{"formula": "dissociation of adsorbed AlHF₂ into adsorbed AlHF and F on the Al/Ru-terminated RuAl(110) surface", "xc": "optB88-vdW//rev-vdW-DF2", "remark": "the same calculation in rev-vdW-DF2 missed its lab check; the top lies below the separated reactants or products", "barrier height from the adsorbed reactant to the transition state [eV]": 0.51, "TS energy vs. gas-phase reactant [eV]": -2.13}
{"formula": "undercoordinated As with two Ga neighbours and one As neighbour near the Al₂O₃/GaAs(001) interface with an As-terminated GaAs", "case": "1.6 Å into the GaAs from interface 2, the lower As-terminated (001) face of GaAs against Al2O3, total charge 0, reaction: As-H + H2O → As-OH + H2", "xc": "RPBE", "remark": "one path at one site in one model; an end point may not be fully relaxed; the path dips below its start; not checked against measurements", "relative energy of the initial configuration (zero: neutral passivated defect alone + gaseous H₂O) [eV]": 0.36}
{"formula": "rutile GeO₂", "sg": "No. 136", "case": "copper-on-germanium substitution (CuGe), charge 0, spin 3/2, about Cs symmetry, nucleus: O with 3 Ge at 1.87 to 1.93 Å, 4.44 Å from the atom with the most spin, mean of 2 alike", "xc": "DD-PBE0 on HSE06 geometries", "isotropic hyperfine parameter a for ¹⁷O [MHz]": -1.00, "¹⁷O anisotropic HFCC A_aniso (A∥ = A_iso + 2A_aniso) [MHz]": -1.77, "C_Q(¹⁷O) [MHz]": 7.61, "site spin magnetisation (Voronoi-cell integration) [electrons]": 0.024}
{"formula": "inward Si diffusion at the FM Ni(100) surface", "case": "1.8 Si atoms/nm², from its most stable site on the surface to that 2.15 to 4.3 Å deep", "xc": "RPBE on rescaled rev-vdW-DF2 geometries", "remark": "not checked against measurements; the saddle leads to a state with a displaced host atom", "energy barrier for the entire pathway, neglecting zero-point vibrational energy [eV]": 2.95}
{"formula": "reaction MoO2(acac)2* → MoO(acac)2* + O* on Mo(110) precovered with 9.1 NH per nm²", "case": "1.75 nm² cell, acac: acetylacetonate", "xc": "harmonic transition-state theory on RPBE//rev-vdW-DF2", "remark": "the layer rearranges into a higher form than its reference, and a lower one may exist; the layer has a lower arrangement that the search missed; the barrier may be too high, as the path starts above the reactants' lowest state; may be too fast, as any rise to the separated fragments isn't counted", "log10 k_fwd (s⁻¹) at 200 °C": -11.7, "log10 k_fwd (s⁻¹) at 300 °C": -7.3, "log10 k_fwd (s⁻¹) at 400 °C": -4.2}
{"formula": "Ge", "case": "pair made of a substitutional arsenic dopant and a substitutional phosphorus dopant (AsGe–PGe), at the measured lattice, charge 0, C3v symmetry, atom: the defect's P, with 3 Ge as neighbours", "xc": "DFT-r2SCAN", "ω_E (stiffest axis, all other atoms clamped) [cm-1]": 350, "middle principal Einstein frequency of the atom with the rest of the lattice held fixed [cm-1]": 350, "ν̃_E (softest axis, all other atoms fixed) [cm-1]": 119}
{"formula": "a free-standing (110) film of 6 cation layers cut from rutile (P42/mnm) TiO2", "case": "2×1 cell, bare, doped with 1 Zr for Ti per 38 Å² cell, dopants in the second cation layer", "xc": "one-shot HSE06 on r²SCAN+rVV10 orbitals and geometries", "remark": "the same calculation in r2SCAN+rVV10 missed its lab check", "segregation energy from the film's middle (negative if favorable) [eV per Zr]": -0.045}
{"formula": "wurtzite AlN", "sg": "P63mc", "case": "S on N's site next to Zr on Al's site, charge -1, spin 1/2, about C1 symmetry, nucleus: Al with 3 N at 1.85 to 1.87 Å and 1 S at 2.18 Å, 3.77 Å from the atom with the most spin", "xc": "PBEsol on HSE06 geometries", "remark": "the ground state is unsure", "²⁷Al C_Q [MHz]": 7.46, "site spin magnetisation (Voronoi-cell integration) [electrons]": 0.014}
{"formula": "4H-SiC", "case": "pair made of a germanium-on-silicon substitution and a magnesium-on-silicon substitution (GeSi–MgSi), on the hexagonal site of Si and the quasi-cubic site of Si, net spin 1 μB at charge -1 and 0 μB at charge -2", "xc": "DFT-HSE06", "remark": "the pair isn't bound at some charges; such values missed their lab check", "lattice relaxation energy in charge state -1, starting from the relaxed structure of charge state -2 [eV]": 0.33, "Huang–Rhys factor S for relaxation in charge state -1 from the geometry of charge state -2": 5.1, "ħΩ (charge -1, -1/-2 configuration coordinate) [meV]": 56, "lattice relaxation energy in charge state -2, starting from the relaxed structure of charge state -1 [eV]": 0.40, "Huang–Rhys factor S for relaxation in charge state -2 from the geometry of charge state -1": 5.6, "ħΩ (charge -2, -1/-2 configuration coordinate) [meV]": 63}
{"formula": "decomposition of MoO₂Br₂* to MoOBr₂* + O* over silicon-terminated Mo₃Si(110) with preadsorbed hydrogen (14.8 atoms/nm²)", "case": "1.35 nm² cell", "xc": "harmonic transition-state theory on rev-vdW-DF2", "remark": "this method missed its lab check on clean surfaces' barriers; the layer rearranges into a higher form than its reference, and a lower one may exist; the barrier may be too high, as the path starts above the reactants' lowest state; may be too fast, as any rise to the separated fragments isn't counted", "log10 k_fwd (s⁻¹) at 200 °C": -0.8, "log10 k_fwd (s⁻¹) at 300 °C": 1.7, "log10 k_fwd (s⁻¹) at 400 °C": 3.4}
{"formula": "hydroxylated (101) face of α-cristobalite SiO₂ with 4.9 OH nm⁻² present as single silanols", "case": "band of the symmetric Si-C stretch of CH3 bonded to Si (mixed with the symmetric Si-O stretch of O bonded to two Si; one mode per cell) at the reacting site before the step O-SiMe3* + InMe3 → O-InMe2* + SiMe4 (earlier: SiMe3(NMe2) binds at O-H and loses NMe2 as HNMe2), 1.6 nm² cell", "xc": "DFT-PBEsol", "remark": "not checked against measurements; less sure, as it couples to atoms that were held", "infrared intensity per cell for polarization perpendicular to the surface [km/mol]": 4.9}
{"formula": "the reaction CCHCHC* → CHCHC* + C* on Rh(100)", "xc": "RPBE//rev-vdW-DF2", "remark": "not checked against measurements", "reaction energy at infinite separation of the adsorbed species [eV]": 0.13}
{"formula": "monoclinic HfO2", "sg": "P21/c", "case": "Ba on Hf's site next to a vacancy of O, charge +1, spin 1/2, on the O site with 3 Hf at a mean 2.08 Å, about C1 symmetry, nucleus: Hf with 7 O at 2.01 to 2.27 Å, 4.07 Å from the atom with the most spin", "xc": "DD-PBE0 on HSE06 geometries", "remark": "this charge is never the stable one", "site spin magnetisation (Voronoi-cell integration) [electrons]": 0.002}
{"formula": "HfZrO4", "sg": "Pc", "case": "Ga on Hf's site next to Si on Hf's site, polar orthorhombic phase, Hf and Zr in alternate (001) planes, charge 0, spin 1/2, about C1 symmetry", "xc": "DFT-HSE06", "remark": "a lower, rearranged state exists", "summed spin population Σρ(Ga) [electrons]": 0.00, "summed spin population Σρ(Hf) [electrons]": 0.00, "summed spin population Σρ(O) [electrons]": 1.02, "summed spin population Σρ(Si) [electrons]": -0.01, "summed spin population Σρ(Zr) [electrons]": -0.01}
{"formula": "single Ar atom inserted into amorphous TiN", "case": "mean over cells, without zero-point energy", "xc": "PBEsol on rescaled r²SCAN geometries", "remark": "not checked against measurements; the glass itself settled at a site, which makes this unsure; a most stable site has a host atom moved to another place, and a lower one may have been missed; leaves out a cell with no converged saddle; for H in metallic glasses such barriers are mostly above the measured ones; a learned potential made the glass", "energy barrier to diffusion E_diff [eV]": 5.07}
{"formula": "a-InGaZnO₄ cooled at a rate of 3 × 10¹² K/s", "case": "O atom (bonded to 1 In, 1 Ga and 1 Zn; 3.37 Å from the defect) at an O vacancy (charge +2; the missing O was bonded to 2 In and 1 Ga; nearest metals In at 2.0 Å, Ga at 2.1 Å, Ga at 2.5 Å, In at 2.7 Å and Ga at 3.3 Å)", "xc": "LAK on r²SCAN geometries", "remark": "such values missed their lab check; a learned potential made the glass", "¹⁷O quadrupole coupling constant (C_Q) [MHz]": 3.97}
{"formula": "amorphous SiOₓ with x = 1.75 (modelled as Si40O70)", "case": "one N2 molecule", "xc": "rev-vdW-DF2 on r²SCAN+rVV10 geometries", "remark": "not checked against measurements; the glass is a bond-switching model", "E_sol (most stable site, vs. free gas, < 0 if bound, median of 5 cells) [eV]": -0.28}
{"formula": "hydroxylated rutile-SnO₂(110) carrying 4.7 terminal OH nm⁻² and 4.7 bridging OH nm⁻²", "case": "reaction O-H* + In(acac)3 → O-In(acac)2* + Hacac (first ligand exchange), 1.29 nm² cell", "xc": "RPBE//r²SCAN+rVV10", "remark": "not checked against measurements; sensitive to the slab's thickness", "ΔE_ads before reaction (negative if bound) [eV]": 1.25, "reaction energy from separated reactants to separated products [eV]": 0.91, "reaction energy from separated reactants to separated products, best site found [eV]": 0.66, "reaction energy to the adsorbed product state, referenced to the separated reactants, before desorption [eV]": 1.31, "E_des of the gaseous product [eV]": -0.40}
{"formula": "orthorhombic AlNi₂Lu₂", "sg": "No. 71", "xc": "RPBE", "remark": "not checked against measurements", "product of bulk resistivity and electron mean free path for current along a, with constant mean free path [×10⁻¹⁶ Ω m²]": 9.18, "ρ₀λ product along b (constant mean free path approximation) [×10⁻¹⁶ Ω m²]": 26.0, "product of bulk resistivity and electron mean free path for current along c, with constant mean free path [×10⁻¹⁶ Ω m²]": 13.1, "direction-averaged ρ₀λ product (constant mean free path approximation) [×10⁻¹⁶ Ω m²]": 13.4}
{"formula": "ZnO", "case": "tellurium-on-oxygen substitution (TeO), net spin 0 μB at charge +4 and 1 μB at charge +3, in a metastable form at charge +3", "xc": "DFT-HSE06", "remark": "the same atoms are lower as another defect; a lower electronic state was found; one charge is never the lowest (negative U); an unsure charge correction; one vibration describes it poorly; such barriers missed their lab check, and real ones can be far lower", "Marcus electron-capture barrier, q = +4 [eV]": 0.05, "ΔE_b for hole capture, q = +3 (classical, from potential energy curves along the configuration coordinate) [eV]": 0.45, "Marcus activation energy for hole capture by the defect in charge state +3 [eV]": 0.18}
{"formula": "Ge (Fd-3m) with Cd on 1.56% of the Ge sites (6.8×10²⁰ cm⁻³)", "case": "periodic array of neutral dopants, at the undoped r2SCAN lattice, conduction band edge taken at L", "xc": "DFT-r2SCAN", "remark": "the same calculation in HSE06 missed its lab check", "relative change in the optical effective mass due to spin-orbit coupling for the undoped host at the same hole density in the rigid-band approximation [%]": 9}
{"formula": "amorphous In-Ga oxide (In:Ga = 1:5)", "case": "In atom (bonded to 6 O; 3.70 Å from the defect) at an O vacancy (charge +2; the missing O was bonded to 3 Ga; nearest metals Ga at 1.9 Å, Ga at 1.9 Å, Ga at 2.0 Å, Ga at 3.5 Å and Ga at 3.6 Å)", "xc": "LAK on r²SCAN geometries", "remark": "such values missed their lab check, which had only other elements; a learned potential made the glass", "C_Q (e²qQ/h) of ¹¹⁵In [MHz]": -158}
{"formula": "Si₂H₆* → SiH₃SiH₂* + H* on Ru(0001) already carrying 5.9 × 10¹⁴ Cl adatoms/cm²", "case": "1.02 nm² cell", "xc": "harmonic transition-state theory on optB88-vdW//rev-vdW-DF2", "remark": "the same calculation in rev-vdW-DF2 missed its lab check on clean surfaces' barriers; an adsorbate has partly split", "log₁₀(k_−1/s⁻¹), reverse step, per site with θ = 1 for each reacting adsorbate, T = 300 °C": 8.9}
{"formula": "amorphous In-Zn-O with In:Zn = 1:2", "case": "O atom (bonded to 2 In and 2 Zn; 3.73 Å from the defect) at an O vacancy (charge +2; the missing O was bonded to 1 In and 3 Zn; nearest metals Zn at 2.3 Å, In at 2.4 Å, Zn at 2.8 Å, Zn at 2.9 Å and Zn at 3.0 Å)", "xc": "HSE06 on r²SCAN geometries", "remark": "such values missed their lab check; a learned potential made the glass", "¹⁷O quadrupole coupling constant (C_Q) [MHz]": 2.85}